| formula | space group | system | theory | remark | result |
|---|---|---|---|---|---|
| Ir(acac)3 adsorbed on Ir(111) precovered with 15.5 Zn per nm² | - | 1.61 nm² cell, acac: acetylacetonate | r2SCAN+rVV10//rev-vdW-DF2 | the same calculation in rev-vdW-DF2 missed its lab check on clean surfaces | adsorbate binding energy (negative = attractive) -0.64 eV |
| tetragonal NbAl3 | I4/mmm | beryllium diffusion via vacancies, Al-site substitutional–vacancy pair, vacancy also on the Al site | RPBE on r2SCAN geometries | not checked against measurements | solute–vacancy binding enthalpy at 0 K (positive when the pair is bound) -0.09 eV |
| Fe(C7H6N2)(H2O)5³⁺ (aq) | - | octahedral, sextet, ligand bound by 1 ring N, protonated at ring N; ligand, in any protonation state: benzimidazole | B3LYP-D4/C-PCM with 12 explicit outer waters | - | mean Fe–N_ring bond distance 2.084 Å; average Fe–OH₂ bond length 2.042 Å; nHB donated to outer-shell waters 10; count of accepted hydrogen bonds from outer-sphere water 0.00 |
| amorphous oxide with a metal composition of In:Ga:Zn = 5:1:6 | - | In atom (bonded to 6 O; to 5 O without the defect; 3.69 Å from the defect) at an O vacancy with one H 3.2 Å away (charge -1; as H on metal; the missing O was bonded to 1 In, 1 Ga and 1 Zn; the metals nearest to the vacant site are In at 1.7 Å, In at 2.0 Å, In at 2.3 Å, Zn at 2.3 Å and Zn at 3.7 Å) | HSE06 on r2SCAN geometries | such values missed their lab check, which had only other elements; a learned potential made the glass; the structure isn't a minimum in HSE06; metals trap two of the electrons, and in HSE06 such forms are almost never as stable as charge +1 | ¹¹⁵In NQCC (C_Q) -150 MHz |
| 2×2 adatom structure of clean Ge(111) | - | reaction SiH3CH3(g) → SiH3* + CH3* (dissociative adsorption; SiH3 goes to the Ge rest atom and CH3 to the Ge adatom) at an adatom and the nearest rest atom (bare Ge and bare Ge), 1.66 nm² surface cell | r2SCAN+rVV10 | - | product-state bond length of the newly formed Si–Ge bond 2.38 Å; product-state bond length of the newly formed C–Ge bond 1.97 Å |
| Ga2O3 (amorphous) | - | Ga atom (bonded to 4 O; 3.86 Å from the defect) at an O vacancy (charge 0; the missing O was bonded to 3 Ga; nearest metals Ga at 1.4 Å, Ga at 1.5 Å, Ga at 2.3 Å, Ga at 3.3 Å and Ga at 3.3 Å) | HSE06 on r2SCAN geometries | such values missed their lab check; a learned potential made the glass | ⁷¹Ga C_Q -20.7 MHz |
| diamond cubic Si | Fd-3m | substitutional nickel dopant, charge state -1, 1 unpaired electron, free-carrier scattering neglected, defect concentration 1 × 10²⁰ cm⁻³ | HSE06 (partly with r2SCAN force constants) + T-matrix and Boltzmann transport | the same calculation in r2SCAN missed its lab check on dopants that give free carriers; leaves out scattering by the defect's spin or reorientation; rough, as its electronic state depends on the k-points | κL at 200 K 41.5 W/(m K); κL at 400 K 31.0 W/(m K); κL at 600 K 24.9 W/(m K) |
| GaAs(110) terminated by one OH per top Ga and one H per top As | - | etch step *Ga + *OH + HCl(g) → *Ga-Cl + H2O(g) (HCl turning OH into H2O), 1.35 nm² surface cell | rev-vdW-DF2//r2SCAN+rVV10 | not checked against measurements; the surface is metastable, as it has a lower form | ΔE_rxn (separated reactants → separated products) -0.77 eV; reaction energy with products still adsorbed, relative to the separated reactants -1.28 eV; energy of the desorbed gaseous product relative to its adsorbed state 0.50 eV |
| interstitial O near the interface of HfO2/SiO2 on Si(110) | - | 0.7 Å into the amorphous SiO2 from interface 1, the upper (110) face of Si against SiO2, bonded to 2 Si at charge 0, bonded to 2 Si at charge -2 | HISS | one site in one model; its rebonding leaves an atom further out short of a bond; the defect moves or rebonds away from this site; its depth differs with its charge; the same calculation in HSE06 missed its lab check | effective Hubbard correlation energy U of the defect at charge -1 -3.27 eV |
| amorphous oxide with a metal composition of In:Ga:Zn = 5:1:3 | - | O atom (bonded to 4 In at 2.09 to 2.29 Å) (the lower in coupling of 2 such), quenched sample no. 6, free of defects | r2SCAN with semicore states | such values missed their lab check; a learned potential made the glass | C_Q(¹⁷O) 1.54 MHz |
| SiHCl3* dissociation into SiHCl2* and Cl* on Si-terminated NbSi2(10-12) with 16.9 preadsorbed Nb atoms per nm² | - | surface cell area 1.53 nm² | harmonic transition-state theory on optB88-vdW//rev-vdW-DF2 | the same calculation in rev-vdW-DF2 missed its lab check on clean surfaces' barriers; the surface itself rearranges; the layer rearranges into a lower form than its reference; an adsorbed state may be short-lived; it may split as it lands; counts from the reactant's rearranged layer; the layer is metastable; the path may rise further; only an estimate, as no saddle converged; may be too fast, as any rise to the separated fragments isn't counted; a reactant or product has no intact minimum | log10 of the forward rate constant in s⁻¹ at 200 °C 10.0; log10 of the forward rate constant in s⁻¹ at 300 °C 10.3; log10 of the forward rate constant in s⁻¹ at 400 °C 10.6 |
| lone Ca adatom on a suspended h-BN sheet, one layer thick, with a tetravacancy of one N and its three neighbours, its 6 edge atoms each saturated with one H | - | TS for passing through the sheet | r2SCAN+rVV10 | - | nearest-neighbour Ca–B distance 2.78 Å; E_def(sheet) 1.37 eV |